formula; case; method; remark; core-level O 1s binding energy (from the vacuum level of the adsorbate-free surface, calibrated to one measured line) [eV]; core-level O 1s binding-energy shift (relative to the substrate's own line) [eV]; final-state (screening) part of the O 1s shift (relative to the substrate's own line) [eV]
dehydrated amorphous SiO₂ with strained, exposed Si sites and 1.4 free OH/nm²; "O atom (bonded to H and C; donating an H bond to O) of intact adsorbed CF3COOH, θ = 0.69 nm⁻²"; r2SCAN ΔSCF on r2SCAN+rVV10 geometries; "its lab check passed, but had no case like this; one small patch, and a learned potential made the glass; the surface is metastable, as it has a lower form; at best metastable, as a reacted form is lower; less sure, as electrons probably drifted into a level that the hole pulls down"; 541.11; 2.94; 0.10